Simulation summary

NbV2O6 (space group Pc) was studied in r²SCAN+U, where its largest atom-resolved magnetic moment equals 1.41 μB, its saturation magnetic polarisation Js equals 0.36 T and its energetic preference for ferromagnetism over the lowest-lying alternative ordering equals 5 meV per magnetic atom.
Within r²SCAN+rVV10, OsOF3 (space group Cc) is found to have a maximum altermagnetic spin splitting of 0.38 eV, a mean altermagnetic band splitting of 0.067 eV and an energy by which the lowest altermagnetic ordering is favored over its best non-AM competitor of 5.5 meV per magnetic atom.
Within r2SCAN meta-GGA, CdSnP8 (space group P1, No. 1) is found to have a mass density of 3.60 g cm⁻³, a cohesive energy Ec of 3.16 eV atom⁻¹ and a total density of states (TDOS) at EF of 0.052 per eV per atom.
Within r²SCAN+U, MnTiO4 (space group I4_1/a, No. 88) is found to have a maximum altermagnetic spin splitting of 0.24 eV, a mean altermagnetic band splitting of 0.031 eV and an energy by which the lowest altermagnetic ordering is favored over its best non-AM competitor of 0.8 meV per magnetic atom.
half-Heusler LiCaP (space group F-43m) was studied in r2SCAN meta-GGA, where its ΔHf equals -1.1 eV atom⁻¹.
Within r2SCAN meta-GGA, Rb3SiF7 (space group Pm-3m, No. 221) is found to have a calculated bandgap of 6.8 eV.
LaO(O2) (space group Cmcm) was studied in r2SCAN meta-GGA, where its volume equals 13 Å³/atom.
Mn2Co (space group I4/mmm) was studied in DFT (PBE), where its net spin moment equals 0.0 Bohr magnetons per atom.
Within DFT (PBE), Nb5Ni4As4 (space group I4/m, No. 87) is found to have a ΔHf of -0.5 eV atom⁻¹.
Ir2VGa (space group I4/mmm, No. 139) was studied in r2SCAN meta-GGA, where its mass density equals 15.17 g cm⁻³, its energy above the convex hull of competing phases equals 11 meV per atom, its cohesive energy Ec equals 5.99 eV atom⁻¹ and its total density of states (TDOS) at EF equals 0.63 per eV per atom.
Ba4N2Te (space group P2/m) was studied in r2SCAN meta-GGA, where its mass density equals 4.88 g cm⁻³ and its cohesive energy Ec equals 3.83 eV atom⁻¹.
Experimentally, LaF3 (P-3c1) has a band gap of 10.0 eV (approximate). lanthanum trifluoride (space group Pmmn, No. 59) was studied in HSE06 hybrid DFT, where its calculated bandgap equals 9.2 eV.
Within HSE06 hybrid DFT, InAlSiS4 (space group I-4, No. 82) is found to have a calculated bandgap of 3.3 eV.
KYMn2O6 (space group Cmmm, No. 65) was studied in r2SCAN meta-GGA, where its mass density equals 5.26 g cm⁻³, its energy above the convex hull of competing phases equals 62 meV per atom and its cohesive energy Ec equals 5.31 eV atom⁻¹.
Within r2SCAN meta-GGA, Li4VO4F (space group I-4, No. 82) is found to have a net spin moment of 0.0 Bohr magnetons per atom.
Within HSE06 hybrid DFT, KCuS (space group Pnma, No. 62) is found to have a calculated bandgap of 2.9 eV.